Computed values

At the GGA-PBEsol level, FeCoSi4 (space group R-3m) (ε_biax = -1.2% in the (0001) plane) shows a strain perpendicular to the (0001) plane of 1.409 %.

According to GGA-PBE, Al2AsSb (space group R3m) (under uniaxial strain of +3% in the [11-20] direction) (remark: without LO-TO splitting) has a highest phonon wavenumber at q = 0 (without LO–TO splitting) of 343 cm-1.

According to GGA-PBEsol, Al2PAs (space group R3m) (ε_biax = +1% in the (0001) plane) has a lowest q = 0 optical phonon frequency ν_opt (minus sign if imaginary) of 86.24 cm-1 and an orientationally averaged electronic relative permittivity εr,∞ of 8.960.

According to GFN1-xTB (tight binding), anatase (TiO2) (6 GPa) has an enthalpy difference with respect to the cubic fluorite structure of -259.8 meV atom⁻¹.